With DFT-LDA, we obtain for distrontium germanide in Fm-3m, No. 225 (-1% [111] uniaxial strain) an energy difference ΔE with respect to the unstrained lattice of 0.515 meV per atom and a uniaxial stress σ (positive in tension) of -0.378 GPa.

With optPBE-vdW, we obtain for SnHfSi2O7 in C2 a me* of 1.19 m₀.

Calculations on Zn2BeMgO4 in I-42m, No. 121 with HSE06 hybrid DFT yield a calculated Eg (direct) of 3.957 eV.

With WC, we obtain for SnCdBa in P6_3/mmc, No. 194 an enthalpy of formation of -0.62 eV per atom.